Computed values

Crystal & Space group & System & Functional & Remark & Result \\
\hline
HfZrO4 & Pc & La on Hf's site next to W on Hf's site, polar orthorhombic phase, Hf and Zr in alternate (001) planes, charge -1, spin 1, about C1 symmetry, nucleus: Zr with 7 O at 2.03 to 2.26 Å, 3.45 Å from the atom with the most spin & DFT-HSE06 & - & net spin within the atom's Voronoi cell 0.005 electrons; N$_{s}$↑ − N$_{s}$↓ in the atom's PAW sphere 0.002 electrons; atomic d spin population ρ$_{d}$ (PAW sphere) 0.003 electrons \\
gas-phase dissociative electron attachment e⁻ + WCl5(NEt2) → WCl4(NEt2) + Cl⁻ & - & - & r2SCAN-D4//ωB97X-D3(BJ) & not checked against measurements & thermochemical threshold E$_{th}$(0 K) -1.06 eV \\
non-crystalline In–Ga–Zn oxide with [In]:[Ga]:[Zn] = 1:1:2 & - & O atom (bonded to 1 In, 1 Ga and 1 Zn; 2.00 Å from the defect) at interstitial H (charge +1; as a hydroxyl; nearest metals Ga at 2.5 Å, In at 2.6 Å, In at 2.7 Å, Ga at 2.9 Å and Zn at 3.0 Å) & HSE06 on r2SCAN geometries & such values missed their lab check; a learned potential made the glass; the sign means little, as η is near 1 & ¹⁷O quadrupole coupling C_Q (eQV_zz/h) 4.84 MHz \\
gaseous PH2(NEt2) & - & name: (diethylamino)phosphine & binary-encounter-Bethe (BEB) theory on Hartree-Fock orbitals with an ωB97M-V threshold & this method missed its lab check & maximum total ionisation cross section by electron impact 17.6 Å² \\